Calculated properties

Formula	Symmetry	Case	Theory	Remark	Solution energy (Ti-rich, K from bulk K) [eV]	Solution energy (N-rich, K from bulk K) [eV]
NTi₂	P4₂/mnm, No. 136	substitutional K impurity at the Ti site, Δμ_i ≤ 0 and vacancy E_f ≥ 0 as the only bounds on the rich limits, no limits from other compounds	DFT-r2SCAN	not checked against measurements	6.81	4.61